First-principles data

A neutral mercury-on-calcium antisite defect in Hg₂Ca in P6/mmm, no. 191 (36-atom host supercell, Hg-rich regime) was studied in r2SCAN+SOC (remark: doubtful: it includes the strain energy of another functional's geometry), where its formation energy equals 0.22 eV.
Within HSE06, RuNbTa in Fmm2, no. 42 (remark: doubtful: the average over energy may be far from the value at the Fermi level itself, and can even change the other way) is found to have a density of states within about 0.4 eV of the Fermi energy of 0.617 states/eV per atom.